[r²SCAN] corundum (alumina), (Zr_Al + Zr_Al) complex, charge 0, atom: Zr with 6 O at 2.07 to 2.17 Å and 1 Zr at 2.61 Å, part of the defect (remark: the ground state's spin is unsure): Zr Bader charge q (ground state) = 2.09 e
[r²SCAN] cubic yttrium oxide (space group Ia-3, No. 206), (Zr_Y + O_i) complex, charge +1, on the Y site with 6 O at 2.25 to 2.33 Å, atom: Zr with 7 O at 2.12 to 2.22 Å, part of the defect: Zr Bader charge q (ground state) = 2.61 e
[r²SCAN] monoclinic zirconia (space group P2_1/c, No. 14), (La_Zr + V_O) complex, charge -1, on the O site with 3 Zr at 2.05 to 2.16 Å, atom: Zr with 6 O at 2.10 to 2.36 Å, 2.0 Å from the defect (remark: the vacancy's electrons may be shared out unevenly): Zr Bader charge q (ground state) = 2.10 e, Δq_Bader(Zr) relative to the pristine bulk = -0.56 e
[r2SCAN on r2SCAN+rVV10 geometries] amorphous Ta2O5 with 4.7 OH per nm², Zr atom (in C4H14N2OZr; bonded to O and 2 N, and to 3 O of the surface) of the adsorbed product of the step O-Zr(NMe2)3* + H2O → O-Zr(NMe2)2(OH)* + HNMe2 (earlier: Zr(NMe2)4 binds at O-H and loses NMe2 as HNMe2), coverage 0.79 per nm² (remark: one small patch, and a learned potential made the glass; the surface is metastable, as it has a lower form; one NMe2 had taken a further hydrogen beforehand, which the equation doesn't show; the product may have lower forms): ground-state q_Bader(Zr) = 2.57 e, Bader charge of Zr with the core hole (hole charge included) = 2.58 e, Bader electrons gained by the adsorbate upon core-hole creation (overestimates the charge transfer) = 0.37
[r2SCAN on r2SCAN+rVV10 geometries] Ge(100)-(2×1) with every dimer capped by one OH and one H, the OH groups aligned on one side of the row, Zr atom (in Cl3Zr; bonded to 3 Cl, and to 2 O of the surface) of reacted ZrCl4 (split into Cl3HOZr (with OH from the slab, on O) and Cl (on Ge)), surface concentration Γ = 0.78 nm⁻² (remark: other products may be lower; less sure, as electrons probably drifted into a level that the hole pulls down): Bader charge of Zr with the core hole (hole charge included) = 2.42 e, Bader electrons gained by the adsorbate upon core-hole creation (overestimates the charge transfer) = 0.43